First-principles data

NiAl in Pm-3m, Ta migration by the vacancy mechanism, on Al's site, paired with a vacancy of Al / r²SCAN (remark: this method missed its lab check; an upper bound) / activation energy of diffusion at a fixed vacancy concentration 1.81 eV